compound  symmetry  system  theory  remark  result
ordered In0.5Ga0.5As0.5Sb0.5  #160  -  PBE+D3(BJ)  -  electronic DOS in a window of about ±0.2 eV centered on the Fermi energy 0.118 states/eV per atom
Ir1 Ni3 Ru4  #42  -  DFT-PBEsol  -  electronic DOS in a window of about ±0.2 eV centered on the Fermi energy 1.253 states/eV per atom
Ag3 Cu3 Sn2  #25  -  DFT (LDA)  -  electronic DOS in a window of about ±0.2 eV centered on the Fermi energy 0.257 states/eV per atom
BaPd2P2  P4/mmm  -  LDA (VWN)  doubtful  electronic DOS in a window of about ±0.2 eV centered on the Fermi energy 0.332 states/eV per atom
Fe2 Ni5 Pt1  #123  ε_[001] = -0.5%, uniaxial  DFT-PBEsol  -  electronic DOS in a window of about ±0.2 eV centered on the Fermi energy 0.807 states/eV per atom; degree of spin polarisation around E_F -60.35 %; maximum local spin moment 2.919 μ_B; total energy per atom referenced to zero strain 0.177 meV atom⁻¹; stress along the uniaxial loading direction (positive for tension) -0.892 GPa
Ag1 Au1 Pt2  #25  lattice fixed to that of Ni2AuAg  DFT-PBE  -  electronic DOS in a window of about ±0.2 eV centered on the Fermi energy 0.458 states/eV per atom; average Fermi velocity 6.404 10⁵ m/s
W4Te3S5  -  sheet, +1.5% biaxial strain in its plane  WC  -  electronic DOS in a window of about ±0.2 eV centered on the Fermi energy 0.199 states/eV per atom
Al1 Nb1 Ru2  #123  [110]–[001] shear strain: +2.25%  DFT (LDA)  -  electronic DOS in a window of about ±0.2 eV centered on the Fermi energy 0.311 states/eV per atom; average Fermi velocity 4.479 10⁵ m/s; total energy per atom referenced to zero strain 2.433 meV atom⁻¹; shearing stress (τ) 2.454 GPa